{"formula": "C₁₁H₁₂FIN₄O₃", "sg": "P1", "xc": "r2SCAN+D3(BJ)", "conduction-band effective mass [m0]": 1.86}
{"formula": "Tl₂YBiS₄", "sg": "P2/m", "xc": "r2SCAN", "conduction-band effective mass [m0]": 0.25}
{"formula": "LuBiC3N6", "sg": "R3", "case": "+1% biaxial strain in the (0001) plane", "xc": "HSE06", "conduction-band effective mass [m0]": 1.21}
{"formula": "PbS", "sg": "P6₃mc", "case": "+1% isotropic strain within the (0001) plane", "observed": "unstrained PbS (Fm-3m): electron mass 0.1 m_e", "xc": "r2SCAN-L", "conduction-band effective mass [m0]": 0.23}
{"formula": "NbSeBr₂", "sg": "C2", "xc": "HSE06+D3", "remark": "doubtful", "conduction-band effective mass [m0]": 1.46}
{"formula": "wolframite-type InVO₄", "sg": "P2/c", "case": "+1% isotropic strain within the (100) plane", "xc": "HLE17", "remark": "doubtful", "conduction-band effective mass [m0]": 3.00}
{"formula": "RuO4", "sg": "C2/c", "case": "-3% biaxial strain in the (100) plane, other dimensions held", "xc": "r2SCAN+D3(BJ)", "conduction-band effective mass [m0]": 2.27}
{"formula": "Sc₂GeO₅", "sg": "C2/c", "case": "+1% uniaxial strain parallel to [010]", "xc": "PBEsol", "conduction-band effective mass [m0]": 0.79}
{"formula": "C₂₆H₁₀F₂N₄S₂", "sg": "P1̄", "case": "3 GPa", "xc": "LDA", "conduction-band effective mass [m0]": 0.90}
{"formula": "HgPbS₂", "sg": "P4̄m2", "xc": "HSE06", "conduction-band effective mass [m0]": 0.29}
{"formula": "tetragonal scheelite BiVO₄", "xc": "HSE06", "conduction-band effective mass [m0]": 1.07}
{"formula": "Xe", "sg": "Fm3̄m", "case": "2 GPa", "xc": "rev-vdW-DF2", "conduction-band effective mass [m0]": 0.32}
{"formula": "InIrF₆", "sg": "R3̄", "xc": "HSE06", "conduction-band effective mass [m0]": 1.18}
{"formula": "Al₂Te₃", "sg": "I4₁md", "xc": "r2SCAN", "conduction-band effective mass [m0]": 0.40}
{"formula": "Na3Cu3As2Se2S6", "sg": "P1", "case": "on the lattice of Na3Cu3P2Se2S6", "xc": "PBEsol", "conduction-band effective mass [m0]": 0.26}
{"formula": "InAl₃As₃P", "sg": "Amm2", "xc": "mBJ", "conduction-band effective mass [m0]": 0.36}
{"formula": "Cs₂GeCl₅Br", "sg": "I4mm", "xc": "mBEEF", "conduction-band effective mass [m0]": 0.72}
{"formula": "C₄H₄O₂", "sg": "P2₁", "case": "1.5 GPa", "xc": "rVV10", "conduction-band effective mass [m0]": 1.68}
{"formula": "C₃H₅ClN₂S", "sg": "P2₁/c", "xc": "r2SCAN+D3(BJ)", "remark": "doubtful", "conduction-band effective mass [m0]": 4.62}
{"formula": "SrSnO₃", "sg": "Imma", "case": "-1% isotropic strain within the (100) plane", "xc": "mBJ", "conduction-band effective mass [m0]": 0.37}
{"formula": "Mg₂Pd₂TeSeO₁₂", "sg": "C2", "xc": "r2SCAN", "conduction-band effective mass [m0]": 1.90}
{"formula": "Lu₆WO₁₂", "sg": "R3̄", "xc": "PBEsol", "remark": "doubtful", "conduction-band effective mass [m0]": 4.13}
{"formula": "MgAgCl₃", "sg": "P3̄1m", "xc": "PBEsol", "conduction-band effective mass [m0]": 0.42}
{"formula": "Zn₄S₂SeTe", "sg": "I4̄2m", "xc": "r2SCAN", "conduction-band effective mass [m0]": 0.17}